With DFT-r2SCAN, we obtain for an In atom (bonded to 5 O; 3.98 Å from the defect) at an O vacancy holding one H (charge -1; as H on metal; the missing O was bonded to 2 In, 1 Ga and 1 Zn; nearest metals In at 1.3 Å, In at 2.1 Å, Ga at 2.3 Å, Zn at 2.7 Å and Ga at 3.4 Å) in melt-quenched amorphous InGaZnO4 (quench rate 3 K/ps) (remark: not checked against measurements; a learned potential made the glass; metals trap two of the electrons, and in HSE06 such forms are almost never as stable as charge +1; without the cell's charged background, about 0.2 eV higher per unit of positive charge; with the core hole its sign may differ) an initial-state contribution to the In 1s binding energy shift from the average over In atoms in the defect-free film of -0.12 eV and an initial-state contribution to the In 1s binding energy shift, referenced to the same atom with no defect present of 0.12 eV.